[DFT-PBEsol] Cu9Al2In [Immm, no. 71]: average distance d_avg from In to the 8 nearest atoms = 2.632 Å
[DFT (r2SCAN)] Mn2Co8AlIn5 [P2/m, no. 10]: average distance d_avg from In to the 8 nearest atoms = 2.627 Å, average distance d_avg from Al to the 8 nearest atoms = 2.570 Å
[DFT (r2SCAN)] Y4InGaO [Pm, no. 6]: average distance d_avg from In to the 8 nearest atoms = 3.221 Å, average distance d_avg from Ga to the 8 nearest atoms = 3.202 Å
[DFT-PBEsol] YInIr2O7 [Imma, no. 74]: average distance d_avg from In to the 8 nearest atoms = 2.342 Å